First-principles data

indium tantalate (C2/m)
functional: r2SCAN
average distance from the Ta site to its 4 nearest neighbors: 1.903 angstrom

SrGeTa2O8 (C2/m)
functional: r2SCAN
average distance from the Ta site to its 4 nearest neighbors: 1.852 angstrom